Formula	Case	Functional	Remark	log10 of the reaction rate per free site (s⁻¹) from the gas at 1 Torr and 350 °C	log10 of the kinetic constant in s⁻¹ for the adsorbed molecule passing over the barrier at 150 °C	log10 of the kinetic constant in s⁻¹ for the adsorbed molecule passing over the barrier at 250 °C	log10 of the kinetic constant in s⁻¹ for the adsorbed molecule passing over the barrier at 350 °C
F-terminated m-ZrO₂(1̄11) (18.0 F nm⁻²)	ligand transfer F* + AlCl(CH3)2 → Cl* + AlF(CH3)2, which hands Cl to a top Zr atom (originally bonded to 5 F and 3 O; already with 2 Cl in place of as many F), 1.33 nm² slab cell	transition-state theory on ωB97M-V//r2SCAN+rVV10	r2SCAN+rVV10 missed its lab check on barriers; the products lie above the transition state; the starting surface has a lower form; the surface is metastable, as it has a lower form	4.2	2.7	4.5	5.7